Simulation summary

Compound  Symmetry  Case  Functional  Result
CoTiO3  R-3  -3% biaxial strain in the (10-10) plane  MACE-MPA-0 (machine-learned potential)  E(ε) − E(0) 15.46 meV atom⁻¹; mean biaxial stress (tension positive) -7.638 GPa
ordered Ge₀.₇₅Si₀.₂₅  P4̄m2  under uniaxial strain of +1.5% in the [100] direction  GGA-PBE  E(ε) − E(0) 2.020 meV atom⁻¹; σ (uniaxial, tension positive) 1.838 GPa
silica  P6₂22  +3% biaxial (0001) strain at constant perpendicular cell length  MACE-MPA-0+D3(BJ) (machine-learned potential)  E(ε) − E(0) 21.92 meV atom⁻¹; mean biaxial stress (tension positive) 8.072 GPa
GeSiN₂O  Cm  +2% (001) biaxial strain  CHGNet 0.3.0+D3(BJ) (machine-learned potential)  E(ε) − E(0) 5.158 meV atom⁻¹; mean biaxial stress (tension positive) 3.377 GPa
Hf₃Ti₂NbN₆  Amm2  +4.5% [100] uniaxial strain, lateral dimensions fixed  PET-MAD-S 1.6 (machine-learned potential)  E(ε) − E(0) 31.20 meV atom⁻¹; σ (uniaxial, tension positive) 18.62 GPa
Ni₃In₂Bi₂  C2/m  +3% (100) biaxial strain  CHGNet 0.3.0 (machine-learned potential)  E(ε) − E(0) 6.047 meV atom⁻¹; mean biaxial stress (tension positive) 1.585 GPa
ordered Ge₀.₇₅Si₀.₂₅O₂  R3̄  +1.2% (0001) biaxial strain  MACE-MPA-0 (machine-learned potential)  E(ε) − E(0) 4.052 meV atom⁻¹; mean biaxial stress (tension positive) 6.108 GPa
ordered Ga₁.₅Al₀.₅O₃  Cm  +3.6% [100] uniaxial strain, lateral dimensions fixed  GFN1-xTB (tight binding)  E(ε) − E(0) 7.014 meV atom⁻¹; σ (uniaxial, tension positive) 5.319 GPa
Sn₃PbS₂Se₂  -  2D form, +3% in-plane biaxial strain  PET-OMat-S (machine-learned potential)  E(ε) − E(0) 10.89 meV atom⁻¹; average in-plane stress σ2D (+ tensile, − compressive) 1.123 N/m
Hf₂ZrTaSe₈  -  2D form, uniaxial ΔL/L0 = -1% along the in-plane direction orthogonal to a shortest lattice vector  PET-OMat-S (machine-learned potential)  E(ε) − E(0) 0.785 meV atom⁻¹; uniaxial stress (tension positive) -0.653 N/m
trigonal magnesium antimonide  -  -3% (101̄0) biaxial strain  LAK  E(ε) − E(0) 11.81 meV atom⁻¹; mean biaxial stress (tension positive) -2.464 GPa
Pd3Cu  Cmmm  -1.6% biaxial strain in the (001) plane  MEAM (force field)  E(ε) − E(0) 5.038 meV atom⁻¹; mean biaxial stress (tension positive) -3.636 GPa
trigonal tellurium  P3₁21  +1.5% (101̄0) biaxial strain  GGA-PBE  E(ε) − E(0) 2.212 meV atom⁻¹; mean biaxial stress (tension positive) 0.674 GPa
InAlN2  P3m1  -1.5% uniaxial strain along [0001]  WC  E(ε) − E(0) 2.623 meV atom⁻¹; σ (uniaxial, tension positive) -4.150 GPa
Ba2YTaO6  P4/mmm  +2% uniaxial strain along [110]  CHGNet 0.3.0 (machine-learned potential)  E(ε) − E(0) 3.642 meV atom⁻¹; σ (uniaxial, tension positive) 3.527 GPa
Mg2CdZn3O6  P3m1  +1.2% biaxial strain in the (11-20) plane  PET-OMat-S (machine-learned potential)  E(ε) − E(0) 2.418 meV atom⁻¹; mean biaxial stress (tension positive) 3.101 GPa